When hR24-WB3 is calculated with r²SCAN, the lattice parameter a is 5.196 angstrom, the lattice constant c is 9.379 angstrom, the D_calc is 9.824 g/cm3 and the mean nearest-neighbour distance is 1.870 angstrom. When rhombohedral Cs2PbSe2O8 (R-3m) is calculated with PBEsol, the elastic Debye temperature θD is 202.3 K. We ran PBEsol on tetragonal CaPd2Au4 (I4/mmm) and found that its elastic tensor component C33 is 225.0 GPa, its elastic tensor component C44 is 32.88 GPa, its Poisson's ratio (Hill) is 0.365, its longitudinal wave speed cL in a polycrystal is 3.728 km/s, its aggregate shear-wave velocity VS is 1.720 km/s and its elastic Debye temperature θD is 220.1 K. When MgTi2Au3 (P4/mmm) is calculated with SevenNet-l3i5 (machine-learned potential) (remark: doubtful: it relaxed to a cell whose proportions differ from the given one's by over 8%), the lowest zone-center optical phonon frequency (negative if imaginary) is 46.09 1/cm. We ran MACE-MPA-0 (machine-learned potential) on tetragonal TiRh4Al3 (I4/mmm) and found that its elastic tensor component C44 is 100.8 GPa, its Poisson's ratio (Hill) is 0.330, its longitudinal wave speed cL in a polycrystal is 6.160 km/s, its aggregate shear-wave velocity VS is 3.103 km/s and its elastic Debye temperature θD is 431.1 K. When orthorhombic WMo2CoRu (Fmm2) is calculated with SevenNet-l3i5 (machine-learned potential) (remark: doubtful: the cell and its end members may not have kept one structure), the E_mix (ref. WMo2Co2 and WMo2Ru2, both I4mm) is -12.83 meV per atom. We ran PBEsol on triclinic Ag2PAsO6 (P-1) and found that its elastic Debye temperature θD is 341.6 K. When tetragonal ordered Cd0.4Zn0.6Te (I-4m2) is calculated with HSE06, the mean atomic volume is 31.4 Å^3/atom. When tetragonal Ag2HgGeTe4 (I-42m) is calculated with BLYP+D3(BJ), the mean atomic volume is 32.5 Å^3/atom. We ran r²SCAN on orthorhombic FeB (Cmcm) and found that its lowest zone-center optical phonon frequency (negative if imaginary) is 249.4 1/cm. We ran r²SCAN on ZrAl3-type Pd3In (I4/mmm) and found that its lowest zone-center optical phonon frequency (negative if imaginary) is 100.3 1/cm. We ran PBEsol on rhombohedral LuInS2 (R3m) and found that its ε(0) is 40.4. When orthorhombic NbTiN2 (Pmc21) (with the lattice vectors of NbMoN2) is calculated with r²SCAN, the room-temperature resistivity is 55.0 μΩ-cm. We ran MACE-MPA-0 (machine-learned potential) on Y2Se2Te (P-3m1) (on the lattice of Y2S2Te) and found that its lowest zone-center optical phonon frequency (negative if imaginary) is 78.55 1/cm. We ran r2SCAN+D3(BJ) on tetragonal Ba2AuCu (P4/mmm) and found that its mean atomic volume is 30.6 Å^3/atom. When triclinic ordered RbSbS0.5TeSe0.5 (P1) is calculated with r2SCAN+D3(BJ) (remark: doubtful: it includes the strain energy of another functional's geometry), the E_f is -0.70 eV/atom. When tetragonal Li2CdSnSe4 (I-42m) is calculated with r²SCAN, the lowest zone-center optical phonon frequency (negative if imaginary) is 56.46 1/cm. We ran PET-OMat-S (machine-learned potential) on tetragonal PtS (P42/mmc) ((110)-plane biaxial strain: -0.8%) and found that its total energy per atom referenced to zero strain is 0.881 meV per atom and its average of the two in-plane principal stresses (tension taken as positive) is -0.998 GPa. When monoclinic CoCuAl5 (Cm) is calculated with PBEsol, the room-temperature resistivity is 20.1 μΩ-cm. We ran HSE06 on tetragonal GaAl2P3 (I-4m2) (under uniaxial strain of +1.2% in the [001] direction) and found that its calculated energy band gap is 2.25 eV. When monoclinic Cs3La2ScS6 (Cm) is calculated with WC, the mean atomic volume is 29.4 Å^3/atom. We ran PBEsol on cubic Pd3Cd (Pm-3m) and found that its mean atomic volume is 15.4 Å^3/atom. We ran MACE-MPA-0 (machine-learned potential) on rhombohedral PbSc2GeO6 (R3) (remark: without LO-TO splitting) and found that its highest Γ-point phonon frequency is 634 1/cm. We ran TM on B3 BeTe (under uniaxial strain of +1.5% in the [001] direction) and found that its calculated energy band gap is 1.86 eV. Experiment gives unstrained BeTe (F-43m) a band gap of 2.8 eV.